InGaZnO4 (indium gallium zinc oxide), O PKA, layered Ga/Zn-ordered phase, axes b < a < c, first shell 2 Ga and 2 Zn, N = 182, 0 K, initial velocity along [0.08 1 0.03], 40° from the nearest neighbour bond, O atom 3.2 Å along the track at 0.6 Å impact parameter by r2SCAN molecular dynamics => maximum displacement of the primary knock-on atom after a recoil of 11.9 eV 2.20 Å, maximum displacement of the primary knock-on atom after a recoil of 14.3 eV 2.33 Å